| Compound | Case | Method | Remark | Average interatomic distance in the bonds that stretch [Å] |
|---|---|---|---|---|
| amorphous SiO2 with 4.1 OH/nm² | band of the O-H stretch of weakly hydrogen-bonded OH bonded to Hf and Si (one mode per cell) at the reacting site before the step (O)2HfCl2* + H2O → (O)2HfCl(OH)* + HCl (earlier: HfCl4 binds at O-H and loses Cl as HCl, then the grafted group loses Cl as HCl to another O-H), supercell cross-section 1.5 nm² | HSE06-D3(BJ) | one small patch, and a learned potential made the glass | 0.967 |